Simulation summary

Q: What does CCSD(T)//ωB97X-D3(BJ) give for the electron-induced heterolytic cleavage GeH₃F → GeH₂F⁺ + H⁻ in the gas phase (remark: not checked against measurements)?
A: The thermochemical onset at 0 K is 11.14 eV.

Task: estimate the r2SCAN-D4//ωB97X-D3(BJ) result for the gas-phase oxidative addition Ru(CO)3 + SiH2Cl2 → Ru(SiH2Cl)Cl(CO)3 (remark: the same calculation in ωB97M-V missed its lab check on transition metals' reaction enthalpies).
Answer: enthalpy of reaction at 298 K -172.1 kJ/mol

Q: What does r2SCAN on r2SCAN+rVV10 geometries give for a C atom (in C2H6Ga; bonded to 3 H and Ga; one of 2 alike) of reacted GaMe3 (split into C2H6Ga (on Ni) and CH3 (on Al and Ni)) on bare NiAl(110) (coverage 1.08 per nm²) (remark: other products may be lower)?
A: The Bader effective charge of carbon in the ground state is -0.35 e, the Bader atomic charge q(C) in the core-hole final state, hole charge counted is -1.20 e and the number of electrons gained by the adsorbate on core-hole formation from Bader analysis, which overestimates the charge transfer is 0.60.

Task: estimate the r2SCAN with half a core hole result for an O atom (neighbours Ga at 1.95 Å (which has 4 O), Zn at 2.04 Å (4 O), Zn at 2.07 Å (5 O), In at 2.10 Å (5 O)) in non-crystalline InGaZnO₄ (sample 1, generated by quenching, no defect introduced, smeared by 1 eV, energy axis anchored to the peak position measured for ZnO) (remark: not checked against measurements; a learned potential made the glass).
Answer: O K-edge XAS peak cross-section (1st of 2 peaks) 1.01 Mb and O K-edge XANES peak height (absolute cross section, 2nd of 2 peaks) 1.23 Mb

Q: What does PBEsol (partly with r2SCAN force constants) + T-matrix and Boltzmann transport give for a P_O center in alpha-Al₂O₃ (1E20 defects/cm3 of charge +5, P shifted off its lattice site (interstitial-like, adjacent vacancy), no phonon scattering by carriers, direction-averaged) (remark: the same calculation in r2SCAN missed its lab check on dopants that give free carriers; the defect's scattering is probably a little low)?
A: The thermal conductivity (lattice part, 200 K) is 33.4 W/mK, the thermal conductivity (lattice part, 400 K) is 17.2 W/mK and the thermal conductivity (lattice part, 600 K) is 12.4 W/mK.

Q: What does r2SCAN+rVV10 give for the reaction 1/2 H2(g) → H(surface) on Pt(111) surface carrying 1.2 adsorbed hydrogen atoms per nm², with no termination before adsorption (0.80 nm² supercell) (remark: this method missed its lab check; r2SCAN+rVV10's magnetism here may be an artefact)?
A: The mean reaction energy between zero coverage and this coverage is -0.60 eV.

Q: What does rev-vdW-DF2 give for the reaction CHNH* → CH* + NH* on Rh(111) (remark: this method missed its lab check)?
A: The forward barrier Ea,fwd, referenced to the adsorbed reactant is 1.01 eV.

Task: estimate the DFT (PBEsol) result for the band of the bend of CH bonded to two C and Hf (the 4th highest in wavenumber of 5 such; 2 modes per cell) at the reacting site before the step O-H* + O-Hf(C5H5)(NMe2)2* → (O)2Hf(C5H5)(NMe2)* + HNMe2 (earlier: HfCp(NMe2)3 binds at O-H and loses NMe2 as HNMe2) on a-SiO₂ surface at a coverage of 4.1 OH/nm² (1.5 nm² surface cell) (remark: such values missed their lab check in r2SCAN+rVV10; one small patch, and a learned potential made the glass).
Answer: harmonic vibrational frequency (intensity-weighted average) 886 cm⁻¹

Q: What does RPBE at r2SCAN's lattice give for a Cᵢ center in 4H-SiC (P6₃mc) (4H polytype, charge -2, C1 symmetry, local vibrational mode: the highest of 2, an asymmetric C-C-Si stretch)?
A: The harmonic wavenumber ν̃ is 1326 cm⁻¹.

Task: estimate the rev-vdW-DF2 result for HCN on Si-terminated h-MoSi₂(101̄1) (remark: this method missed its lab check on binding energies).
Answer: harmonic free energy of adsorption at 10 Pa and 200 °C -0.76 eV, harmonic free energy of adsorption at 10 Pa and 300 °C -0.49 eV and harmonic free energy of adsorption at 10 Pa and 400 °C -0.22 eV

Task: estimate the r2SCAN+rVV10 result for the reaction pyridine → C5H4N* + H* (by C-H scission) on model ruthenium native oxide, disordered RuO₂ on Ru(0001), OH density 3.8 per nm² (surface cell area 1.57 nm²) (remark: one patch of a glass that a learned potential made).
Answer: H-O distance of the bond formed in the reaction, in the product geometry 0.97 angstrom

Q: What does r2SCAN+rVV10 give for the etch step *TaCl3 + *Cl → TaCl4(g) (the Ta is an adatom, and takes Cl from the terrace) on Ta(110) with 3.3 Cl per nm² on its terrace (1.23 nm² cell) (remark: not checked against measurements; a structure isn't fully relaxed; its electronic state is in doubt)?
A: The Ea is 0.94 eV and the Ea,rev (from an intermediate) is 0.06 eV.

Q: What does optB88-vdW//r2SCAN+rVV10 give for TiI4 adsorbed on non-crystalline Si₃N₄ with 4.3 surface NH₂ and 4.3 surface NH per square nanometer (surface cell area 1.16 nm²) (remark: not checked against measurements; one patch of a glass that a learned potential made; the slab has a lower form)?
A: The non-dissociative adsorption energy (negative if bound) is -1.33 eV.

Task: estimate the r2SCAN+rVV10 result for a cluster of 4 Cu atoms on the bare GaAs(110) surface (unreacted adsorbed state) (remark: this method missed its lab check; an atom lies within the surface; rests on an intact structure that is metastable against reacting with the surface; the flat form isn't level).
Answer: energy of the heaped or upright form less the flat-lying form -0.04 eV

Q: What does ωB97M-V//ωB97X-D3(BJ) give for the reaction AgBr(g) → Ag(g) + Br(g) (remark: not checked against measurements; includes a large, rough spin-orbit shift)?
A: The bond dissociation energy at 0 K is 2.86 eV.

Task: estimate the DFT (r2SCAN) result for an O vacancy occupied by a single H atom in amorphous In-Ga-Zn-O (In:Ga:Zn = 1:4:1) (q = 0, H–Zn = 1.70 Å, H–In = 2.04 Å, nearest O at 2.66 Å from H) (remark: a learned potential made the glass).
Answer: Bader charge on H -0.41 e

Q: What does ωB97X-D3(BJ) give for Co(CO)₂(NO) + H₂O → CoH(OH)(CO)₂(NO) (gas phase, oxidative addition) (remark: spin-contaminated)?
A: The ΔS_rxn at 298 K and 1 bar is -141.1 J/(mol K) and the vibrational zero-point term in ΔrH is 1.1 kJ/mol.

Task: estimate the optB88-vdW//rev-vdW-DF2 result for the (10-11) surface of Pd2Si (P-62m) (outer planes as cut: Si/PdSi/Si/Pd at depths of 0.0/0.5/1.0/1.2 Å) (remark: not checked against measurements).
Answer: surface energy (at mid-range chemical potentials) 1.52 J m-2

Q: What does transition-state theory on optB88-vdW//r2SCAN+rVV10 give for tetrakis(dimethylamido)titanium adsorbed on a full inhibitor layer of acetylacetone (enol) (bound by Hacac → C5H7O2* + ½ H2; 2.5 per nm²), less one molecule per cell, on bare Ru(0001) surface (1.57 nm² periodic slab, gas held at 10 Pa) (remark: not checked against measurements; with estimated vibrations)?
A: The log10 of the equilibrium fractional coverage by the intact molecule at 250 °C, ignoring reactions is -5.5.

Task: estimate the r2SCAN+rVV10 result for t-phase HfO₂ (P42/nmc) with 3.12% Mg (cation-site basis) and 1.56% compensating O vacancies (O-site basis) (in-plane lattice fixed to the polar phase's (111) plane at -1% biaxial strain, most stable orientation of this phase, one Hf₃₁MgO₆₃ special quasirandom structure) (remark: not checked against measurements; the tetragonal cell is distorted, and is tetragonal only on average).
Answer: ε∞ (mean) 4.68

Task: estimate the RPBE//rev-vdW-DF2 result for the reaction BH2Br* → BH2* + Br* on W(110) (remark: not checked against measurements).
Answer: reaction energy for separately adsorbed reactants and products -0.87 eV

Q: What does r2SCAN-D4//ωB97X-D3(BJ) give for the gas-phase dissociative electron attachment e⁻ + Hf(NHMe)(OMe)3 → Hf(NHMe)(OMe)2 + OCH3⁻ (remark: not checked against measurements)?
A: The thermochemical onset at 0 K is 3.47 eV.

Q: What does RPBE on rescaled r2SCAN geometries give for Fᵢ migration in Ti₂N (titanium nitride) (P4₂/mnm) (remark: not checked against measurements)?
A: The migration energy for three-dimensional diffusion excluding zero-point energy is 2.09 eV and the ZPE-corrected 3D migration barrier (ZPE from r2SCAN) is 2.11 eV.

Task: estimate the CCSD(T)//ωB97X-D3(BJ) result for the reaction P₂H₄(g) + e⁻ → PH₂PH(g) + H⁻(g) (parent molecule: diphosphane) (remark: not checked against measurements).
Answer: thermochemical onset at 0 K 2.59 eV

Task: estimate the hybrid DFT (HSE06) result for a Pt_Hf center in ordered Hf₀.₅Zr₀.₅O₂ (Pc) (overall spin moment 1 μB when the defect charge is -1, 0 μB when it is -2, metastable arrangement when it is -1).
Answer: E(-/2-) - E_VBM 2.03 eV and E_CBM - E(-/2-) 3.58 eV

Task: estimate the ωB97X-D3(BJ) result for gaseous SiClI2 (name: chlorodiiodosilyl radical).
Answer: Si–Cl distance 2.046 angstrom, Si–I distance (center to ligand) 2.412 angstrom, chlorine–silicon–iodine angle 109 deg and ∠I–Si–I 111 deg

Task: estimate the ωB97M-V//r2SCAN+rVV10 result for the ligand transfer F* + BCl3 → Cl* + BFCl2, which hands Cl to a top Al atom (originally bonded to 4 F and 2 O) on AlOF in the amorphous phase (1.39 nm² supercell) (remark: r2SCAN+rVV10 missed its lab check on barriers; a lower path may exist; much of the barrier may be the way back from a partly reacted state; one site of one small amorphous model; the barrier may be largely the molecule's release from another site; the starting site has a lower form).
Answer: reaction barrier with respect to the adsorbed reactant 0.49 eV, transition state energy with respect to the separated reactants -0.16 eV, activation energy of the reverse reaction, measured from the adsorbed products 0.82 eV and maximum energy climb along the path through desorption, from any state to a later one 0.65 eV

Task: estimate the r2SCAN+rVV10 result for 5L-MoS₂ in the AbA/CaC/AbA/CaC/AbA configuration (stacking sequence read from the bottom up, capital letters denote anions).
Answer: lattice constant set equal to that of the freestanding monolayer 3.171 angstrom, electrostatic potential jump from the vacuum below to the vacuum above 0.0 mV and out-of-plane 2D polarisation (positive upwards) 0.000 pC/m

Task: estimate the ωB97M-V//ωB97X-D3(BJ) result for the gas-phase dissociation TeMe(vinyl)⁻ (in loosely held pieces) → TeMe + C2H3⁻ (remark: not checked against measurements; the ion is at best metastable).
Answer: ΔE of dissociation at 0 K 1.69 eV

Q: What does r2SCAN+rVV10 give for silicon-doped ZrO₂ in the polar Pca2_1 phase, Si on 6.25% of cation sites (in-plane lattice fixed to the polar phase's (001) plane at +3% biaxial strain, most stable orientation of this phase, one Zr₃₀Si₂O₆₄ special quasirandom structure) (remark: the best-oriented polar phase is strongly distorted)?
A: The mean Bader charge on Si atoms is 3.30 e, the mean Bader charge on Zr atoms is 2.69 e and the mean Bader charge on O atoms is -1.36 e.

Q: What does harmonic transition-state theory on optB88-vdW//rev-vdW-DF2 give for SiHCH₃* → CH₃* + SiH* on Si-terminated TaSi₂(101̄2) (remark: the same calculation in rev-vdW-DF2 missed its lab check on barriers)?
A: The log₁₀(k_−1/s⁻¹), reverse step, per site with θ = 1 for each reacting adsorbate, T = 300 °C is 2.7.

Q: What does DFT (r2SCAN) give for Sn on Si's site in Ti5Si3 (P63/mcm) (remark: not checked against measurements)?
A: The solution energy of Sn relative to bulk Sn and bulk Si is 1.42 eV.